crystal; symmetry; functional; largest local spin moment inside an integration sphere [μ_B]; E(best non-AM order) − E(best AM order) [meV per magnetic atom]
KGd2CuMo4O16; C2/c; r2SCAN; 6.87; -0.3